Within scalar-relativistic ωB97M-V, the Ar + Br system (two neutral atoms in free space) (zero of energy at infinitely separated atoms, lowest electronic state obtained) (remark: not checked against measurements) is found to have an interaction energy at a separation of 0.2 Å of 11556.9 eV, an interaction energy at a separation of 0.25 Å of 7070.3 eV, an interaction energy at a separation of 0.3 Å of 4598.6 eV, an interaction energy at a separation of 0.35 Å of 3165.6 eV, an interaction energy at a separation of 0.4 Å of 2283.6 eV and an interaction energy at a separation of 0.45 Å of 1673.4 eV.

the reaction [Ga(NH3)2(H2O)4]³⁺ + NH3 ⇌ [Ga(NH3)3(H2O)3]³⁺ + H2O in aqueous solution was studied in r2SCAN-D4/SMD//B3LYP-D4 with no outer waters (remark: the same calculation in ωB97M-V/SMD missed its lab check; the method's mean absolute error on like measurements is 8.8 log units), where its log K for binding at 25 °C equals 6.2.

Bis(ethylcyclopentadienyl)ruthenium adsorbed on a full inhibitor layer of dichlorodimethylsilane (bound by SiMe2Cl2 + H* → SiC2H6Cl* + HCl; 2.8 per nm²), less one molecule per cell, on amorphous SiO2 with 4.1 OH per nm² (1.45 nm² cell, gas at 10 Pa) was studied in transition-state theory on optB88-vdW//r2SCAN+rVV10 (remark: not checked against measurements; one patch of a glass that a learned potential made; the slab has a lower form; with estimated vibrations), where its lg θeq for molecular adsorption at 250 °C, with no reactions considered equals -4.1.

the gas-phase dissociative ionization e⁻ + InMeI2 → InI2⁺ + CH3 + 2 e⁻ was studied in r2SCAN-D4//ωB97X-D3(BJ) (remark: not checked against measurements), where its thermochemical onset at 0 K equals 9.73 eV.

Within LAK + Landauer transport, the non-symmetric 113° grain boundary on (-1 0 2)_1/(0 2 -1)_2 in NiSi of the MnP type (remark: the same calculation in r2SCAN missed its lab check on pure metals' clean boundaries) is found to have a specific resistance (resistance × area) of 2.21 fΩ m², a mean electron reflectance with the (-1 0 2) grain as the incident side of 56.1 %, a mean electron reflectance with the (0 2 -1) grain as the incident side of 54.8 % and a Landauer–Büttiker conductance per unit area of 0.2505 ×10¹⁵ S/m².

Within PBEsol + Boltzmann transport with a constant relaxation time, CrB-type VB (structure optimized with r2SCAN, axes chosen so that b > a > c) (remark: the same calculation in r2SCAN missed its lab check on Hall coefficients for a constant mean free path) is found to have an ordinary Hall effect (OHE) coefficient in a weak a-axis magnetic field at 295 K (negative for electrons) of -6.00 ×10⁻¹⁰ m³/C, a weak-field ordinary Hall coefficient at 295 K with the magnetic field along the b axis of -3.08 ×10⁻¹⁰ m³/C, a RH (ordinary, B → 0, B ∥ c, T = 295 K, negative if electron-like) of -9.08 ×10⁻¹⁰ m³/C and a direction-averaged ordinary low-field Hall coefficient RH at 295 K (negative for electrons) of -6.05 ×10⁻¹⁰ m³/C.

the Rh(CH2CHCH2)3/Si3H8 thermal ALD process for RhSi on Si-terminated RhSi(011) (MnP type, b < a < c setting) (doses: 10 Pa for 2 s then 100 Pa for 10 s, with 5 s purges) was studied in a mean-field microkinetic model on RPBE//rev-vdW-DF2 (worse than guessing on published processes) (remark: this model missed its lab check; growth from the precursor alone may be false; the precursor already loosens a ligand as it lands; the model has no sink for the precursor's carbon, so any that stays limits growth; no growth of RhSi, with solid C favoured; that may be false, as this functional puts deposition too far uphill; not yet steady), where its net Rh deposition per ALD cycle at 100 °C equals 0.024 atoms/nm², its net Si deposition per ALD cycle at 100 °C equals 0.024 atoms/nm², its net Rh deposition per ALD cycle at 200 °C equals 0.073 atoms/nm² and its net Si deposition per ALD cycle at 200 °C equals 0.074 atoms/nm².

Within DFT-r2SCAN, Co on Ti's site in Ti2CN (space group I41/amd) (an ordered alloy) is found to have a q_Bader(Co) of 0.89 e, an atomic magnetic moment of cobalt of 1.90 μ_B, a relaxation volume ΔV_rel of -0.7 Å3, a shortest cobalt-carbon distance of 2.03 Å and a shortest cobalt-nitrogen distance of 2.22 Å.

A Ga atom (with a share of the trapped electrons; neighbours O at 1.89, 1.90, 1.95 and 2.10 Å; nearest metal Ga at 2.38 Å; 1.45 Å from the defect) at an O vacancy holding one H (charge -1; as H on metal; the missing O was bonded to 2 Ga and 2 Zn; nearest metals Ga at 1.4 Å, Ga at 1.7 Å, Ga at 2.1 Å, Ga at 3.0 Å and Ga at 3.6 Å) in a-Ga-Zn-O (cation ratio Ga:Zn = 5:1) was studied in LAK on r2SCAN geometries (remark: such values missed their lab check; a learned potential made the glass; metals trap two of the electrons, and in HSE06 such forms are almost never as stable as charge +1; the sign means little, as η is near 1), where its ⁷¹Ga quadrupole coupling C_Q (eQV_zz/h) equals -13.8 MHz and its quadrupolar asymmetry parameter ηQ equals 0.84.

the Rb + Rh system (two neutral atoms in free space) (unrestricted formalism, lowest electronic state obtained) was studied in scalar-relativistic LDA (remark: unlike r2SCAN's), where its net number of unpaired spins at a separation of 0.4 Å equals 2.

Within RPBE//rev-vdW-DF2, the loss of one H atom from adsorbed AlH(CH3)2 to the Al/Rh-terminated RhAl(110) surface, leaving Al(CH3)2* and H* (remark: the top lies below the separated reactants or products) is found to have an ETS relative to the gas-phase reactant of -1.65 eV.

Randomly placed Si vacancies in WSi2 (space group I4/mmm) (3.2 per 100 lattice sites, or 5% of the Si sites) was studied in DFT-PBEsol, where its RMS atomic displacement from lattice sites equals 0.06 Å and its largest principal strain against the perfect crystal at equal volume (in any cell, uncertain by up to 2 points) equals 1.1 %.

Within HSE06 + Boltzmann transport with a constant relaxation time, YPd2In (space group Fm-3m) (r2SCAN structure) (remark: the same calculation in r2SCAN missed its lab check on Hall coefficients for a constant mean free path; the lattice has imaginary phonons at 295 K in one or more functionals; the mean Hall coefficient's sign depends on the scattering that is assumed) is found to have a weak-field ordinary Hall coefficient at 295 K of -0.060 ×10⁻¹⁰ m³/C.

5-layer MoS2 with AbA BcB AbA BaB AbA stacking (stacking listed bottom to top, anions in uppercase) was studied in DFT (LDA) (remark: not checked against measurements), where its vertical distance between the adjacent surface atomic planes of layers 1 and 2, counted from the bottom equals 2.893 Å, its vertical distance between the adjacent surface atomic planes of layers 2 and 3, counted from the bottom equals 2.898 Å, its vertical distance between the adjacent surface atomic planes of layers 3 and 4, counted from the bottom equals 2.929 Å and its vertical distance between the adjacent surface atomic planes of layers 4 and 5, counted from the bottom equals 2.926 Å.

Within DFT (LDA), wurtzite Al0.75Sc0.25N doped with Si (12.5% of cation sites), charge-compensated by cation vacancies (4.17% of cation sites) (unstressed, disorder represented by a single Al28Sc12Si6N48 quasirandom cell) (remark: the same calculation in HSE06 missed its lab check) is found to have a calculated band-gap energy (counting any defect levels) of 2.44 eV.

GaAs (space group F-43m, #216) (uniaxial tension along [100] superimposed on a constant hydrostatic pressure of 4 GPa, other stress components relaxed, stress and strain relative to the hydrostatic state) was studied in DFT-PBEsol, where its true axial stress σt under 15% tensile strain equals 14.0 GPa, its true axial stress σt under 17.5% tensile strain equals 16.0 GPa, its true axial stress σt under 20% tensile strain equals 17.7 GPa, its true axial stress σt under 22.5% tensile strain equals 18.8 GPa, its true axial stress σt under 25% tensile strain equals 19.8 GPa and its true axial stress σt under 27.5% tensile strain equals 20.2 GPa.

a freestanding ZrO2 membrane with (110) faces and 5 cation layers, derived from the polar oIII polymorph (Pca2_1) (bulk P ∥ c, clean slab) was studied in HSE06 on r2SCAN+rVV10 geometries (remark: not checked against measurements; the k-mesh can miss a band edge), where its depth of the valence band maximum below the higher of the two surface vacuum levels equals 6.20 eV, its surface ionization potential on the side where the vacuum level lies lower equals 6.07 eV, its higher-vacuum-level-side electron affinity equals 1.58 eV, its electron affinity (EA) on the lower-vacuum-level side equals 1.45 eV and its calculated band-gap energy (counting any surface states) equals 4.62 eV.

Within r2SCAN+rVV10//rev-vdW-DF2, the reaction Ru(dmbd)(CO)3* → Ru(CH3C(CH)C(CH2)CH3)(CO)3* + H* on Ru(10-15) (dmbd: 2,3-dimethylbutadiene) (remark: this method puts whole depositions too far uphill) is found to have a ΔE_rxn (species adsorbed separately) of -1.54 eV.

Within ωB97M-V//ωB97X-D3(BJ), the gas-phase dissociation ZrCl3(NEt2)⁻ → ZrCl2(NEt2) + Cl⁻ (remark: not checked against measurements) is found to have a dissociation energy at 0 K of 2.56 eV.

Within CCSD(T)//ωB97X-D3(BJ), gaseous InH(NMe3) (name: hydrido(trimethylamine)indium) (remark: not checked against measurements; the ion is at best metastable) is found to have an anion VDE (anion is a weakly bound complex of fragments) of 0.35 eV.

Within r2SCAN+rVV10//rev-vdW-DF2, the reaction 17 NiSi(s) + Ni(CH2CHCH2)Cp(g) → 9 Ni2Si(s) + 8 SiC(s) + 5 H2(g) (remark: this method missed its lab check, putting depositions too far uphill) is found to have a ΔE_rxn (electronic) of -4.73 eV, a reaction free energy ΔG(T = 200 °C, pi = 1 bar for each gas) of -7.48 eV, a reaction free energy ΔG(T = 300 °C, pi = 1 bar for each gas) of -7.86 eV and a reaction free energy ΔG(T = 400 °C, pi = 1 bar for each gas) of -8.22 eV.

The Vac_O–H_i complex in α-Al2O3 (space group R-3c, #167) (net charge -3 e) was studied in DFT-r2SCAN (remark: leaves out electrons in basins with no nucleus), where its QTAIM charge of a single Al atom 1.3 Å away from the defect centre equals 1.93 e, its QTAIM charge of a single Al atom 1.7 Å away from the defect centre equals 2.43 e, its QTAIM charge of a single Al atom 2.1 Å away from the defect centre equals 2.25 e, its QTAIM charge of a single Al atom 2.3 Å away from the defect centre equals 2.39 e, its average partial charge from Bader analysis of 2 oxygen atoms 2.5 Å away from the defect center equals -1.67 e and its average partial charge from Bader analysis of 2 oxygen atoms 2.6 Å away from the defect center equals -1.69 e.

the gas-phase ion-pair formation e⁻ + Sn(NMe2)3 → Sn(NMe2)2⁺ + NMe2⁻ + e⁻ was studied in B2GP-PLYP-D3(BJ)//ωB97X-D3(BJ) (remark: not checked against measurements), where its thermochemical onset at 0 K equals 7.39 eV.

A Cl atom (in Cl3Mo; bonded to Mo, and to 3 W of the surface) of the adsorbed product of the step MoCl4* → MoCl3* + Cl* (earlier: MoCl5 dissociates at its bond to Cl) on adsorbate-free W (110) facet (surface coverage 0.88 nm⁻²) was studied in RPBE ΔSCF on r2SCAN+rVV10 geometries (remark: its lab check passed, but had no case like this; the product may have lower forms), where its Cl 2p3/2 BE (vs. EF, one-point calibration to experiment) equals 199.89 eV.

Within RPBE on rescaled PBEsol geometries, the densely packed, square-faceted A step on the (111) facet of Ir (space group Fm-3m, #225) (no reconstruction, monolayer-high, from the (335) vicinal surface with 8.6 Å wide terraces) (remark: such dipoles came out smaller than the few measured ones) is found to have a step dipole per period along the edge (positive values lower the work function) of 0.120 D.

Within LDA on rescaled PBEsol geometries, the (111) crystal face, with N as the outermost atomic layer, of TiN (space group Fm-3m, #225) (non-reconstructed) (remark: not checked against measurements) is found to have a WF of 7.31 eV.

Within ωB97M(2)//PBE0-D3(BJ), the gas-phase reaction Hf(NHtBu)(NMe2)3 → Hf(NH2)(NMe2)3 + Me2C=CH2 (remark: not checked against measurements) is found to have a ΔrH(298 K) of 74.5 kJ mol⁻¹.

Within DFT-r2SCAN, an O atom (neighbours Ga at 1.86 Å (which has 3 O), Zn at 2.02 Å (4 O), In at 2.20 Å (6 O), Zn at 2.37 Å (6 O); 3.02 Å from the defect) at an O vacancy (charge +1; the missing O was bonded to 1 Ga and 2 Zn; nearest metals Ga at 1.8 Å, Zn at 2.0 Å, Zn at 2.8 Å, Zn at 3.0 Å and Zn at 3.3 Å) in In-Ga-Zn oxide (amorphous, 2:1:1 metal atomic ratio) (remark: a learned potential made the glass; this form is never the stable one in HSE06) is found to have a s contribution to the local spin moment in the PAW sphere of 0.005 electrons and a p-orbital spin population in the atom's PAW sphere of 0.056 electrons.

Within LAK on r2SCAN geometries, a Ga atom (bonded to 4 O at 1.80 to 1.91 Å) in a-Ga-Zn-O (cation ratio Ga:Zn = 2:1) (quenched, defect-free, sample ID 2) (remark: such values missed their lab check; a learned potential made the glass) is found to have a ⁷¹Ga quadrupole coupling C_Q (eQV_zz/h) of -15.3 MHz.

Within rev-vdW-DF2, the reaction Co(acac)3* → Co(CH3C(O)CHC(CH2)O)(acac)2* + H* on Si-terminated CoSi2(111) (acac: acetylacetonate) (remark: this method missed its lab check) is found to have an activation energy (Ea) relative to the adsorbed reactant state of 0.94 eV and an ETS relative to the gas-phase reactant of 0.01 eV.

The reaction Mg-O + H2O → Mg-OH + H-O of one molecule with one Mg-O bond in amorphous CaMgSi2O6 (at the bond with the lowest transition state found) was studied in PBE0-D3(BJ) on r2SCAN+rVV10 geometries (remark: barely checked against measurements; a learned potential made the glass; probably about 0.2 eV too low, to judge by coupled cluster on molecules; the search is unsure in glasses with a metal; the molecule may have easier ways to react; the attacked bond doesn't fully break; includes the molecule's move from another atom, where it may react more easily), where its activation energy Ea from the lowest-energy pre-reaction state at the bond equals 0.35 eV.

An O atom (bonded to 1 In and 2 Ga; 3.10 Å from the defect) at an O vacancy (charge +2; the missing O was bonded to 1 In and 2 Ga; nearest metals Ga at 1.6 Å, Ga at 2.1 Å, In at 2.3 Å, In at 3.3 Å and Zn at 3.6 Å) in amorphous InGaZnO4 (cooled at 270 K/ps) was studied in LAK on r2SCAN geometries (remark: such values missed their lab check; a learned potential made the glass; includes a lasting rearrangement of the glass), where its nuclear quadrupole coupling constant C_Q of ¹⁷O equals 5.19 MHz.